formula  method  remark  log10 of the desorption rate constant in s⁻¹ (200 °C)  log10 of the desorption rate constant in s⁻¹ (300 °C)  log10 of the desorption rate constant in s⁻¹ (400 °C)
CO* on Al/Cu-terminated η2-CuAl(001), Miller indices in the b < c < a setting  detailed balance with unit sticking on r2SCAN+rVV10//rev-vdW-DF2  the same calculation in rev-vdW-DF2 missed its lab check on binding energies  7.4  8.7  9.6
CH3OH on the θ-CuAl2(101) surface terminated by Al and Cu  detailed balance with unit sticking on optB88-vdW//rev-vdW-DF2  the same calculation in rev-vdW-DF2 missed its lab check on binding energies  8.7  10.0  10.8
OCHCHCO adsorbed on Rh(100)  detailed balance with unit sticking on RPBE//rev-vdW-DF2  the same calculation in rev-vdW-DF2 missed its lab check on binding energies  6.1  8.5  10.1
CH3CH2NCH2 adsorbed on the Al-terminated Ni2Al3(10-11) surface  detailed balance with unit sticking on r2SCAN+rVV10//rev-vdW-DF2  the same calculation in rev-vdW-DF2 missed its lab check on binding energies  -10.2  -5.3  -1.9